DFT results

- tetragonal Ce2Ir3PdSi4 in P-4m2, tetragonal: PBEsol+U magnetization M 0.08 Bohr magnetons per atom
- trigonal Al5AsGa3N7 in P3m1, trigonal: DFT (r2SCAN) reflectivity R(λ = 589 nm) 8.188 %, real part of the complex refractive index at 589 nm 1.611, extinction coefficient k at 589 nm 0.449, real part of the complex refractive index at 193 nm 2.368, extinction coefficient k at 193 nm 0.681
- CrAs2 in Pa-3: PET-OMat-S (machine-learned potential) atomic volume 19.0 A^3/atom
- Pb2ZnSSe2 in Cmc21: PET-MAD-S 1.6 (machine-learned potential) atomic volume 28.4 A^3/atom
- SrCaNI in P63mc: DFT (PBEsol) bulk modulus B 51 GPa
- RaCaScPO6 in F-43m, on the lattice of RaCaScSbO6: LAK (remark: doubtful) average electron effective mass 0.71 m_e
- tetragonal AuH4NTe4W in I-4, tetragonal: TPSSh calculated band-gap energy 0.99 eV
- tetragonal CrFe3Zr4 in P4/mmm, tetragonal: DFT (PBEsol) crystallographic density D_x 7.776 g cm⁻³, avg. NN distance r_NN 2.717 Å, a-axis length 3.141 Å, unit-cell parameter c 12.65 Å, average nearest-neighbor distance at the 8-coordinate Zr site 2.727 Å
- monoclinic C7H3F2N in P21/m, monoclinic, external pressure of 6 GPa: r2SCAN+D3(BJ)-ATM reciprocal of the direction-averaged inverse hole effective mass 1.997 m_e
- triclinic ordered ZnAs0.75P1.25 in P1, triclinic: PET-OMat-S+D3(BJ) (machine-learned potential) E_form -0.12 eV/atom
- rhombohedral CMoNTi in R3m, rhombohedral, external pressure of 3 GPa: DFT (PBEsol) near-Fermi-level density of states (DOS, window half-width ≈ 0.2 eV) 0.381 states/eV per atom, average Fermi velocity 5.442 10⁵ m/s
- tetragonal Si in P42/mnm, tetragonal: optPBE-vdW lowest photon energy hν with α ≥ 10 μm⁻¹ 2.003 eV, reflectivity R(λ = 589 nm) 40.86 %, real part of the complex refractive index at 589 nm 4.454, extinction coefficient k at 589 nm 0.616, real part of the complex refractive index at 193 nm 0.864, extinction coefficient k at 193 nm 2.652; vs lab value: Si (Fd-3m): refractive index 3.42 (at 4000 nm)
- monoclinic ordered In0.6Sc0.4N in C2/m, monoclinic, +3% [001] uniaxial strain, lateral dimensions fixed: DFT (r2SCAN) calculated min. direct gap 1.876 eV
- tetragonal F6K2NaZn in I4/m, tetragonal: TM (remark: doubtful) near-Fermi-level density of states (DOS, window half-width ≈ 0.2 eV) 0.833 states/eV per atom
- trigonal S4Se2VW2 in P3m1, trigonal, magnetic ordering: ferromagnetic: rev-vdW-DF2 atomic volume 19.1 A^3/atom
- Cr6InP in Pm-3: MS1 atomic volume 12.1 A^3/atom
- NiTi2Te4 in C2/m: N12 atomic volume 21.2 A^3/atom
- TiW4Se10 in P-3m1: r2SCAN+rVV10 E_form -0.51 eV/atom
- orthorhombic Ag2LaSi2Sr in Pmma, orthorhombic: SevenNet-l3i5 (machine-learned potential) (remark: doubtful: it relaxed to a cell whose proportions differ from the given one's by over 8%) E_form -0.44 eV/atom
- tetragonal Ag4Ba2CuGe3 in P-4m2, tetragonal, (001) biaxial strain, ε = +1%: DFT (r2SCAN) atomic volume 22.9 A^3/atom
- trigonal Al2MgO6Ti in P-3m1, trigonal: DFT (r2SCAN) atomic volume 10.8 A^3/atom
- rhombohedral C3SiTi8 in R-3m, rhombohedral: DFT (PBEsol) near-Fermi-level density of states (DOS, window half-width ≈ 0.4 eV) 0.703 states/eV per atom
- GaTaO4 in C2/m: B1WC calculated min. direct gap 5.880 eV
- rhombohedral C3Ge3Si2 in R3m, rhombohedral: PET-OMat-S (machine-learned potential) atomic volume 14.9 A^3/atom
- hexagonal Ni3Si2Y in P6/mmm, hexagonal: PET-OMat-S (machine-learned potential) (remark: without LO-TO splitting) top zone-centre optical mode 394 cm-1
- monoclinic ordered In0.25Al0.75N in Pm, monoclinic, (001) biaxial strain, ε = +1%: MACE-MPA-0+D3(BJ) (machine-learned potential) energy relative to the unstrained structure 2.458 meV atom⁻¹, average in-plane normal stress (+ tensile, − compressive) 3.360 GPa
- rhombohedral BrCl2IMn2 in R3m, rhombohedral, -0.5% uniaxial strain parallel to [0001]: hybrid DFT (HSE06) calculated band-gap energy 2.91 eV
- hexagonal CNb2Si in P63/mmc, hexagonal: DFT-LDA (remark: doubtful: it includes the strain energy of another functional's geometry) E_form -0.65 eV/atom
- CsKCdPb in Ama2: DFT (r2SCAN) isotropic shear modulus μ (Hill approximation) 5.39 GPa, Young's modulus E in the Hill approximation 14.15 GPa, Poisson's ratio ν_H in the Hill approximation 0.312, speed of sound (longitudinal, polycrystalline) 2.052 km/s, polycrystalline transverse sound velocity 1.072 km/s
- rhombohedral LiO3Ru in R-3c, rhombohedral: SevenNet-l3i5 (machine-learned potential) bulk modulus B 172 GPa
- cubic MgOZn3 in Pm-3m, cubic: HSEsol+SOC atomic volume 15.1 A^3/atom
- Sb2S7 in P-1, -3% biaxial strain in the (001) plane: rev-vdW-DF2 calculated min. direct gap 0.783 eV